optB88-vdW predicts that an ultrathin sheet of WSeS (space group P-3m1) (5 ML) (remark: doubtful) has an IP of 4.71 eV.
PBE+D3(BJ) predicts that an ultrathin sheet of α-PtO2 (space group P-3m1) (4 ML) has an IP of 6.90 eV.